According to PBE, a neutral Ti vacancy (next to 2 C and 4 N) in Ti4CN3 [Pm-3m] (32-atom cell) has a density of states within about 0.4 eV of the Fermi level of 0.322 states/eV per atom.
According to LDA, Bi substituting for W (site 3 of 3) in NbW3Se8 [Pmm2] (1 in 6) has a density of states within about 0.4 eV of the Fermi level of 0.448 states/eV per atom.
According to rSCAN, ordered Rb0.25Na0.75 [Fm-3m, No. 225] has a density of states within about 0.4 eV of the Fermi level of 0.555 states/eV per atom.
According to rSCAN, an In_Si center in HfCo2Si2 [I4/mmm, No. 139] (dopant: In, 25%) has a density of states within about 0.4 eV of the Fermi level of 0.529 states/eV per atom.
According to PBE, Ag substituting for Au in AuLi3 [Fm-3m] (1 in 8) has a density of states within about 0.4 eV of the Fermi level of 0.341 states/eV per atom.
According to r²SCAN+D3(BJ), a Nb_W center (site 2 of 4) in ordered WSe0.5Te1.5 [Pm, No. 6] (dopant: Nb, 6.25%) has a density of states within about 0.4 eV of the Fermi level of 0.243 states/eV per atom.
According to PBE+D3(BJ), an As_Se center (next to 3 Ti) in PtTiSe4 [P-3m1, No. 164] (substitution level 1/16) has a density of states within about 0.4 eV of the Fermi level of 0.271 states/eV per atom.
At the PW91 level, B2 LuAu [Pm-3m] shows a density of states within about 0.4 eV of the Fermi level of 0.529 states/eV per atom.
At the PBEsol level, a Cl_C center (site 2 of 3) in Ta4ZrC5 [R-3m, No. 166] (substitution level 1/20) shows a density of states within about 0.4 eV of the Fermi level of 0.295 states/eV per atom.
According to LAK, Al3CuCoIr [P4mm, No. 99] has a density of states within about 0.4 eV of the Fermi level of 0.239 states/eV per atom, a spin polarisation near the Fermi level of -11.32 % and a largest spin moment on one atom of 0.959 μB.
At the rev-vdW-DF2 level, PdW3Ge2Si3 [Fmm2, No. 42] shows a density of states within about 0.4 eV of the Fermi level of 0.544 states/eV per atom.
At the PBE level, TiVRuC [P-3m1] shows a density of states within about 0.4 eV of the Fermi level of 0.727 states/eV per atom.
According to optB88-vdW, a Cu_Au center (next to 6 Ga and 3 Zn) in GaZnAu [P31m, No. 157] (substitution level 1/9) has a density of states within about 0.4 eV of the Fermi level of 0.284 states/eV per atom.
According to PBEsol, a neutral Ti vacancy in TiWSi4 [F222] (36-atom cell) has a density of states within about 0.4 eV of the Fermi level of 0.318 states/eV per atom.
At the PBEsol level, a Sn_Cd center in PbCdNa2 [F-43m, No. 216] (substitution level 1/8) shows a density of states within about 0.4 eV of the Fermi level of 0.278 states/eV per atom.
At the PBEsol level, a neutral V_C center (next to 1 Si) in Pt2Si3C3Sn2 [P3m1, No. 156] (simulation box of 40 atoms) shows a density of states within about 0.4 eV of the Fermi level of 0.232 states/eV per atom.
According to GFN1-xTB (tight binding), a neutral V_Ge center in Si4Ge3C [P-43m, No. 215] (simulation box of 32 atoms) has a density of states within about 0.4 eV of the Fermi level of 0.300 states/eV per atom.
At the PBE level, GeSi3C3Sn [P3m1, No. 156] shows a density of states within about 0.4 eV of the Fermi level of 0.126 states/eV per atom.
According to r²SCAN+rVV10, ordered Hf0.5Ti0.5Te2 [P-3m1, No. 164] has a density of states within about 0.4 eV of the Fermi level of 0.308 states/eV per atom.
According to LDA, a Sb_S center (next to 3 Re) in ReVS4 [P-6m2, No. 187] (dopant: Sb, 6.25%) has a density of states within about 0.4 eV of the Fermi level of 0.575 states/eV per atom.
According to r2SCAN, Ti3NiSi4 [Pm] has a density of states within about 0.4 eV of the Fermi level of 0.535 states/eV per atom.
According to r²SCAN+rVV10, W2MoN3 [Pmn21] has a density of states within about 0.4 eV of the Fermi level of 0.521 states/eV per atom.
According to PBE, a neutral O vacancy in ZrSiO [P4/nmm] (24-atom cell) has a density of states within about 0.4 eV of the Fermi level of 0.236 states/eV per atom.
According to WC, ordered Nb0.5Ta0.5Si [Pmm2, No. 25] has a density of states within about 0.4 eV of the Fermi level of 0.407 states/eV per atom.
At the PBEsol level, an Y_Lu center in fluorite-type lutetium dihydride (substitution level 1/8) shows a density of states within about 0.4 eV of the Fermi level of 0.197 states/eV per atom.
According to LDA, Sn3TiS4TeSe3 [R3m, No. 160] has a density of states within about 0.4 eV of the Fermi level of 0.323 states/eV per atom and an energy of mixing from TiSn3S4Te4 and TiSn3S4Se4 in the R3m structure of -2.308 meV/atom.
At the LDA level, a neutral V_Sn center in SnInPBr [R3m, No. 160] (simulation box of 28 atoms) shows a density of states within about 0.4 eV of the Fermi level of 0.353 states/eV per atom.
At the PBEsol level, a neutral Ru interstitial in RuNi2Si6 [Immm] (36-atom cell) shows a density of states within about 0.4 eV of the Fermi level of 0.233 states/eV per atom.
According to LDA, NbTaCN [R3m, No. 160] has a density of states within about 0.4 eV of the Fermi level of 0.310 states/eV per atom.
According to r2SCAN, a neutral O_i center in TiLuSi [P4/nmm, No. 129] (simulation box of 24 atoms) has a density of states within about 0.4 eV of the Fermi level of 0.706 states/eV per atom.
At the r2SCAN level, a Ga_Cd center in CdAuLi2 [Fm-3m, No. 225] (substitution level 1/8) shows a density of states within about 0.4 eV of the Fermi level of 0.284 states/eV per atom.
According to r²SCAN+rVV10, MoNbS4 [P-6m2, No. 187] has a density of states within about 0.4 eV of the Fermi level of 0.349 states/eV per atom.